Calculated properties

## hexagonal PtAuGa (P63/mmc)
DFT (r2SCAN) results
density: 16.19 g/cm³
mean nearest-neighbor separation: 2.635 Å
a-axis length: 4.408 Å
cell length c: 5.630 Å
⟨d⟩ from the Au site to its 3 NNs: 2.545 Å

## monoclinic In2Ga2TeS5 (Cm)
r2SCAN+D3(BJ) results
density: 4.534 g/cm³
mean nearest-neighbor separation: 2.361 Å
a-axis length: 19.91 Å
b lattice parameter: 3.885 Å
cell length c: 6.223 Å
conventional-cell β: 90.76 degrees

## tetragonal CdHg2BeTe4 (I-4)
DFT (r2SCAN) results
density: 6.781 g/cm³
mean nearest-neighbor separation: 2.608 Å
a-axis length: 6.333 Å
cell length c: 12.62 Å
⟨d⟩ from the Be site to its 4 NNs: 2.468 Å

## AgCaAlTe3 (P1)
DFT (r2SCAN) results
density: 4.878 g/cm³
mean nearest-neighbor separation: 2.737 Å
a-axis length: 4.286 Å
b lattice parameter: 6.953 Å
cell length c: 7.244 Å
⟨d⟩ from the Ca site to its 4 NNs: 3.113 Å

## Ga4NAs3 (Amm2)
DFT (r2SCAN) results
density: 5.478 g/cm³
mean nearest-neighbor separation: 2.213 Å
a-axis length: 3.812 Å
b lattice parameter: 7.643 Å
cell length c: 10.77 Å
mean distance between the Ga site and its first-shell neighbors: 2.237 Å

## rhombohedral TlRhF6 (R-3)
DFT (r2SCAN) results
density: 6.468 g/cm³
mean nearest-neighbor separation: 1.998 Å
a-axis length: 5.080 Å
cell length c: 14.52 Å
⟨d⟩ from the Tl site to its 6 NNs: 2.192 Å

## orthorhombic AgCNTe (Pnnm)
hybrid DFT (HSE06) results
density: 3.917 g/cm³
mean nearest-neighbor separation: 1.654 Å
a-axis length: 7.857 Å
b lattice parameter: 11.95 Å
cell length c: 4.723 Å
mean distance between the Te site and its first-shell neighbors: 2.037 Å

## tetragonal AuNa3 (I4/mmm)
DFT (PBEsol) results
density: 4.656 g/cm³
mean nearest-neighbor separation: 3.135 Å
average bond length from Na to its 12 closest atoms: 3.291 Å

## rhombohedral NaZr2PTe2 (R-3m)
DFT (r2SCAN) results
density: 5.588 g/cm³
mean nearest-neighbor separation: 2.834 Å
a-axis length: 3.946 Å
cell length c: 32.51 Å
⟨d⟩ from the P site to its 6 NNs: 2.639 Å

## orthorhombic W3Ag (Cmmm)
DFT (r2SCAN) results
density: 16.86 g/cm³
mean nearest-neighbor separation: 2.727 Å
a-axis length: 3.190 Å
b lattice parameter: 4.427 Å
cell length c: 9.201 Å
mean distance between the W site and its first-shell neighbors: 2.898 Å

## tetragonal TiNbN (P4/nmm)
DFT (r2SCAN) results
density: 6.711 g/cm³
mean nearest-neighbor separation: 2.109 Å
a-axis length: 2.944 Å
cell length c: 8.835 Å
mean distance between the Nb site and its first-shell neighbors: 2.159 Å

## tetragonal Au3Sb (I4/mmm)
DFT (r2SCAN) results
density: 15.22 g/cm³
mean nearest-neighbor separation: 2.985 Å
a-axis length: 4.222 Å
cell length c: 8.722 Å
⟨d⟩ from the Au site to its 12 NNs: 3.018 Å

## MgSc2O4 (R3m)
DFT (r2SCAN) results
density: 3.568 g/cm³
mean nearest-neighbor separation: 2.034 Å
a-axis length: 6.206 Å
cell length c: 14.92 Å
mean distance between the Sc site and its first-shell neighbors: 2.092 Å

## hexagonal MgZn2S3 (P63mc)
DFT (r2SCAN) results
density: 3.376 g/cm³
mean nearest-neighbor separation: 2.352 Å
a-axis length: 3.871 Å
cell length c: 19.04 Å
⟨d⟩ from the Mg site to its 4 NNs: 2.415 Å

## Sc3Ti2GaCo6 (Immm)
DFT (r2SCAN) results
remark: doubtful
density: 6.487 g/cm³
mean nearest-neighbor separation: 2.594 Å
a-axis length: 4.293 Å
b lattice parameter: 6.062 Å
cell length c: 12.87 Å
average bond length from Ti to its 8 closest atoms: 2.602 Å

## monoclinic Cu2CrInO4 (C2/m)
DFT (PBEsol) results
remark: not the ground state
density: 6.124 g/cm³
mean nearest-neighbor separation: 1.884 Å
a-axis length: 5.418 Å
b lattice parameter: 3.140 Å
cell length c: 11.41 Å
conventional-cell β: 90.08 degrees